## Pb2SeTe [P3m1]
DFT-LDA results
lowest zone-centre optic mode frequency (negative when imaginary): 29.69 cm-1